Calculated properties

formula & symmetry & system & method & remark & result \\
\hline
indium monophosphide (InP) & F$\bar{4}$3m & Sb_P substitutional defect at a 90° Shockley partial with In core, Burgers vector 1/6⟨112⟩, line along ⟨110⟩, glide plane (111), core structure: glide set, with the double-period reconstruction, one defect per 16.7 Å of line & HSE06 on r²SCAN geometries & the same calculation in r2SCAN missed its lab check in Si; the core shifts or is rebuilt, so it depends on the defects' spacing & defect–dislocation interaction energy at defect charge q = 0, with attraction counted as positive 0.56 eV \\
gallium monoarsenide (GaAs) & F$\bar{4}$3m & B_Ga substitutional defect at a 90° Shockley partial with Ga core, Burgers vector 1/6⟨112⟩, line along ⟨110⟩, glide plane (111), core structure: glide set, with the double-period reconstruction, one defect per 16.0 Å of line & r2SCAN & this method missed its lab check in Si & binding energy to the dislocation (positive = attractive) at a Fermi level 0.21 eV above the VBM 0.50 eV; binding energy to the dislocation (positive = attractive) at a Fermi level 0.82 eV above the VBM 0.46 eV \\
elemental silicon (Si) & Fd$\bar{3}$m & 90° Shockley partial dislocation with an As interstitial, Burgers vector 1/6⟨112⟩, line along ⟨110⟩, glide plane (111), core structure: glide set, with the single-period reconstruction, one defect per 15.4 Å of line & HSE06 on r²SCAN geometries & the same calculation in r2SCAN missed its lab check; the clean core has a lower form, which was corrected for & binding energy to the dislocation (positive = attractive) at a Fermi level 0.1 eV above the VBM 1.90 eV; binding energy to the dislocation (positive = attractive) at a Fermi level 0.98 eV above the VBM 2.65 eV \\
gallium mononitride (GaN) & P6$_3$mc & Cu_i at the threading screw dislocation (b = c), screw dislocation, b = [0001], line parallel to b, lowest-energy core configuration found, 1 defect per 10.4 Å of dislocation length & r2SCAN & this method missed its lab check in Si & defect–dislocation interaction energy at defect charge q = +1, with attraction counted as positive 3.39 eV \\
carborundum (SiC) & F$\bar{4}$3m & Ga_Si substitutional defect at a 30° Shockley partial with Si core, Burgers vector 1/6⟨112⟩, line along ⟨110⟩, glide plane (111), core structure: glide set, with its core atoms paired along the line, one defect per 12.3 Å of line & dielectric-dependent r²SCAN hybrid on r²SCAN geometries & the same calculation in r2SCAN missed its lab check in Si & defect–dislocation interaction energy at E$_F$ = E$_g$/2 above the VBM, attraction counted as positive, charge +1 at the core and -1 in bulk 1.10 eV \\
elemental tantalum (Ta) & Im$\bar{3}$m & Ta-site Nb at an edge dislocation with b ∥ ⟨100⟩, dislocation with b = ⟨100⟩ lying along ⟨011⟩ in the (011) slip plane, defect–image distance 9.3 Å along the line & PBEsol & the same calculation in r2SCAN missed its lab check & binding energy to the dislocation (positive = attractive) 0.08 eV \\
GaP & F-43m & S on P's site at the P core of the Lomer edge dislocation, Burgers vector 1/2⟨110⟩, line along ⟨110⟩, glide plane (001), core structure: 5/7 ring, one defect per 15.4 Å of line & r2SCAN & this method missed its lab check in Si; may be much too strong, as the cell's other dislocations add to the shear; includes the potential of a charged line, which depends on the cell; the crystal between the cell's cores is strongly sheared & defect–dislocation interaction energy at defect charge q = +1, with attraction counted as positive 0.10 eV \\